- substitutional F impurity at a lattice site 2.1 Å beneath the (0001) surface of Ru: RPBE on rescaled rev-vdW-DF2 geometries (remark: the same calculation in rev-vdW-DF2 missed its lab check on pure metals) substitution energy (F taken from gaseous HF minus ½ H2, Ru returned to solid Ru) 4.65 eV, segregation energy (from the like site 4.2 Å deep, negative if this site is favored) 0.07 eV
- Pt in place of one Si atom 2.7 Å below the Si-terminated hexagonal MoSi2(10-11) surface: BEEF-vdW on rescaled rev-vdW-DF2 geometries (remark: the same calculation in rev-vdW-DF2 missed its lab check on pure metals) substitution energy (Pt taken from solid Pt, Si returned to solid Si) 1.02 eV, segregation energy (from the like site 4.5 Å deep, negative if this site is favored) -0.40 eV
- one phosphorus atom incorporated on the nickel sublattice of NiAl at 0.2 Å below the Al/Ni-terminated (110) face, P relaxes off the site: BEEF-vdW on rescaled rev-vdW-DF2 geometries (remark: the same calculation in rev-vdW-DF2 missed its lab check on pure metals) substitution energy (P taken from gaseous PH3 minus 3/2 H2, Ni returned to ferromagnetic solid Ni) 0.31 eV, segregation energy (from the like site 4.2 Å deep, negative if this site is favored) -1.76 eV
- one carbon atom incorporated on the ruthenium sublattice of RuAl at 2.1 Å below the Al/Ru-terminated (110) face, C relaxes off the site: RPBE on rescaled rev-vdW-DF2 geometries (remark: the same calculation in rev-vdW-DF2 missed its lab check on pure metals) substitution energy (C taken from gaseous CH4 minus 2 H2, Ru returned to solid Ru) 3.37 eV, segregation energy (from the like site 4.2 Å deep, negative if this site is favored) -0.86 eV
- Ru/Si-terminated CsCl-type RuSi(110) with one Ru atom replaced by O at a depth of 0.2 Å, O relaxes off the site: RPBE on rescaled rev-vdW-DF2 geometries (remark: the same calculation in rev-vdW-DF2 missed its lab check on pure metals) substitution energy (O taken from gaseous H2O minus H2, Ru returned to solid Ru) 1.25 eV, segregation energy (from the like site 4.2 Å deep, negative if this site is favored) -2.78 eV
- titanium incorporated substitutionally at one lattice site 5.2 Å into ferromagnetic nickel from its (100) surface: BEEF-vdW on rescaled rev-vdW-DF2 geometries (remark: the same calculation in rev-vdW-DF2 missed its lab check on pure metals) substitution energy (Ti taken from solid Ti, Ni returned to ferromagnetic solid Ni) -1.46 eV
- W in place of one Si atom 0.4 Å below the Si-terminated ZrSi2(021) surface, axes c < a < b, W relaxes off the site: RPBE on rescaled rev-vdW-DF2 geometries (remark: the same calculation in rev-vdW-DF2 missed its lab check on pure metals; a host atom moved far off its site) substitution energy (W taken from solid W, Si returned to solid Si) 1.86 eV, segregation energy (from the like site 5.3 Å deep, negative if this site is favored) -1.10 eV
- Ni in place of one Al atom 5.5 Å below the Al-terminated γ-TiAl(110) surface, indices of the four-atom cell: rev-vdW-DF2 (remark: this method missed its lab check on pure metals) substitution energy (Ni taken from ferromagnetic solid Ni, Al returned to solid Al) 0.35 eV
- Al at an Ru site in a-Ru80P20, mean over sites: RPBE on r²SCAN geometries (remark: not checked against measurements; a learned potential made the glass) substitution energy (against bulk Al and bulk Ru) -1.21 eV
- Pt in place of one Ni atom in the top plane of the Ni-terminated δ-Ni2Si(100) surface, axes b < a < c: r²SCAN+rVV10 on rescaled rev-vdW-DF2 geometries (remark: the same calculation in rev-vdW-DF2 missed its lab check on pure metals; the clean slab may be magnetic; run without spin, though it may be magnetic) substitution energy (Pt taken from solid Pt, Ni returned to ferromagnetic solid Ni) -0.42 eV
- Mo in place of one Ti atom 2.2 Å below the TiN(100) surface: r²SCAN+rVV10 on rescaled rev-vdW-DF2 geometries (remark: the same calculation in rev-vdW-DF2 missed its lab check on pure metals) substitution energy (Mo taken from solid Mo, Ti returned to solid Ti) 3.08 eV, segregation energy (from the like site 4.2 Å deep, negative if this site is favored) -0.31 eV
- one Ta atom filling a single Pt vacancy 4.0 Å beneath the Si-terminated (011) facet of PtSi, axes b < a < c: RPBE on rescaled rev-vdW-DF2 geometries (remark: the same calculation in rev-vdW-DF2 missed its lab check on pure metals) substitution energy (Ta taken from solid Ta, Pt returned to solid Pt) 1.15 eV
- one Pt atom replacing one Si atom 4.5 Å under the Si-terminated (011) face of IrSi, axes b < a < c: r²SCAN+rVV10 on rescaled rev-vdW-DF2 geometries (remark: the same calculation in rev-vdW-DF2 missed its lab check on pure metals; a whole plane shifted sideways, so it may depend on the slab's size) substitution energy (Pt taken from solid Pt, Si returned to solid Si) 3.23 eV
- Ru on Ta's site in amorphous TaC, mean over sites: r²SCAN (remark: not checked against measurements; a learned potential made the glass) substitution energy (against bulk Ru and bulk Ta) 1.70 eV
- carbon incorporated substitutionally at one lattice site 4.0 Å into ferromagnetic cobalt from its (0001) surface, C relaxes off the site: r²SCAN+rVV10 on rescaled rev-vdW-DF2 geometries (remark: the same calculation in rev-vdW-DF2 missed its lab check on pure metals) substitution energy (C taken from gaseous CH4 minus 2 H2, Co returned to ferromagnetic solid Co) 4.07 eV
- W at an Ta site in a-Ta2N, mean over sites: PBEsol on r²SCAN geometries (remark: not checked against measurements; a learned potential made the glass) substitution energy (against bulk W and bulk Ta) 1.03 eV